optB88-vdW run on sudovikovite (platinum diselenide), germanium-on-platinum substitution, 1 in 9 finished: average DOS within approximately ±0.4 eV of the Fermi level = 0.171 states/eV per atom
GGA-PBEsol run on Au2Sb (space group P63/mmc), Si substituting for Sb, 1 in 8 finished: average DOS within approximately ±0.4 eV of the Fermi level = 0.355 states/eV per atom
GGA-PBEsol run on C4MoTi3 (space group No. 166) finished: C33 = 534.1 GPa, C44 = 220.0 GPa, ν_VRH = 0.212, longitudinal wave velocity of the polycrystalline aggregate = 9.730 km/s, v_t (polycrystal) = 5.880 km/s, elastic-constant Debye temperature T_D = 900.4 K
r²SCAN run on Ir4Rh (space group I4/m), (110) surface, 4.3 Å film finished: avg. NN distance r_NN = 2.569 Å, geometric slab thickness excluding atomic radii = 3.060 Å, closest atom–atom distance = 2.563 Å
r²SCAN+D3(BJ) run on Sb2Se2Te (space group No. 160), germanium-on-tellurium substitution, 1 in 7 finished: substitution energy = 1.50 eV
GGA-PBEsol run on Mn2SiGe (space group P21) finished: average DOS within approximately ±0.4 eV of the Fermi level = 0.805 states/eV per atom, spin polarization around the Fermi energy = -19.16 %, largest atomic spin magnetic moment = 1.092 μ_B, ΔH_mix relative to MnSi (P213) and MnGe (P213) = 20.95 meV per atom
r²SCAN+rVV10 run on Co10HfLa (space group No. 47) finished: average DOS within approximately ±0.4 eV of the Fermi level = 0.898 states/eV per atom, spin polarization around the Fermi energy = -61.96 %, largest atomic spin magnetic moment = 1.821 μ_B
r²SCAN+rVV10 run on ordered PbSnSe0.5Te1.5 (space group No. 12), (010) facet, 8.9 Å film finished: ionisation energy = 4.59 eV
r²SCAN run on Cr2V3W3, (010)-oriented film, about 8 Å thick ({110} on the underlying tetragonal axes) finished: average DOS within approximately ±0.2 eV of the Fermi level = 0.744 states/eV per atom
r²SCAN run on Nb2NiS4Se2, tellurium-on-sulfur substitution (next to 3 Nb) in a sheet, 1 in 12 finished: substitution energy = 0.98 eV
r²SCAN run on Ge6SbSi9 (space group No. 1), close pair finished: shortest Sb–Sb distance = 2.811 Å
LAK run on GeNi3Pt2Si3 (space group No. 38) finished: average DOS within approximately ±0.4 eV of the Fermi level = 0.370 states/eV per atom